DFT results

Crystal & Symmetry & Method & ΔE_f [eV per atom] \\
\hline
tetragonal CuPtS2 & #115 & r2SCAN+rVV10 & -0.39 \\
monoclinic FeInHf2O6 & #14 & r2SCAN+U & -2.89 \\
orthorhombic MnFeSi5 & #38 & r2SCAN & -0.16 \\
AgC2Sb & P21/m & r2SCAN+rVV10 & 0.99 \\